DFT results

With r2SCAN+rVV10, we obtain for monoclinic Tl₂Hg₃Se₃S in C2 a volume of 27 Å³/atom.

With r²SCAN, we obtain for tetragonal EuCo₂P₂ in I4/mmm a formation energy of -0.9 eV/atom.

Calculations on orthorhombic NaLuRh₄B₄ in F222 with r²SCAN yield a magnetic moment of 0.0 μB/atom.

Calculations on K2CuIO6 in Fm-3m with r2SCAN+rVV10 yield a magnetic moment of 0.2 μB/atom.

With r²SCAN, we obtain for monoclinic Sr₂BC₂N₂(CN) in Cm a volume of 16 Å³/atom.

With r2SCAN+U, we obtain for monoclinic Cs₅Co₂F₁₂ in P2/m (remark: the magnetic order is undecided) a largest atomic moment of 3.12 μB, a magnetisation of 0.15 T and a lead of parallel spins over the best other order of 0.0 meV per magnetic atom.

With r²SCAN, we obtain for cubic MnCoIrSb in F-43m a volume of 15 Å³/atom.

With PBE0, we obtain for SmB3O6 in C2/c (remark: 4f moments left out) a magnetic moment of 0.0 μB/atom.

Calculations on tetragonal Zr₄Nb₅Ga in P4mm with GGA-PBE yield a density of 7.53 g/cm³, an energy above competing phases of 56 meV/atom, a cohesive energy of 6.32 eV/atom and a states at Fermi level of 1.29 per eV per atom.

With HSE06 under pressure (with r2SCAN's cells and pressures), we obtain for orthorhombic K₂ZnSi in Cmcm a HSE06 gap's slope with the logarithm of the volume of 0.71 eV and a least direct HSE06 gap's slope with the logarithm of the volume of 0.99 eV.

Calculations on cubic Pb₂ZnWO₆ in Fm-3m with r²SCAN yield a density of 9.87 g/cm³, an energy above competing phases of 61 meV/atom and a cohesive energy of 4.98 eV/atom.

With r2SCAN+U, we obtain for monoclinic CoB₂O₃F₂ in Cm a volume of 10 Å³/atom.

With r²SCAN, we obtain for rhombohedral ScCrF₆ in R-3 a theoretical band gap of 3.5 eV.

With HSE, we obtain for hexagonal InTa₇O₁₉ in P-6c2 a theoretical band gap of 3.7 eV.

With HSEsol, we obtain for In2SnCl6 in Fm-3m a formation energy of -1.0 eV/atom.

With r²SCAN, we obtain for orthorhombic Li₂CuMn₃N₃ in Pmmn a density of 4.78 g/cm³, an energy above competing phases of 173 meV/atom, a cohesive energy of 3.84 eV/atom and a states at Fermi level of 0.21 per eV per atom.